| formula | space group | system | functional | remark | result |
|---|---|---|---|---|---|
| ZnGaInO4 | No. 10 | substitutional cobalt impurity at the gallium site (Co_Ga), Ga and Zn ordered in rows, charge 0, spin 2, about Cs symmetry, nucleus: In with 6 O at 2.16 to 2.24 Å, 3.66 Å from the atom with the most spin | HSE | - | ¹¹⁵In nuclear quadrupole coupling constant 190 MHz; electric field gradient asymmetry parameter 0.46; net spin within the atom's Voronoi cell 0.000 electrons; integrated s spin density inside the atomic PAW sphere -0.001 electrons; integrated d spin density inside the atomic PAW sphere 0.001 electrons |
| bixbyite In2O3 | Ia-3 | C on O's site next to a vacancy of O, charge +1, spin 1/2, about C1 symmetry, nucleus: In with 5 O at 2.18 to 2.26 Å and 1 C at 2.21 Å, 2.21 Å from the atom with the most spin | r2SCAN on HSE06 geometries | this charge is never the stable one | ¹¹⁵In nuclear quadrupole coupling constant -196 MHz; net spin within the atom's Voronoi cell 0.005 electrons |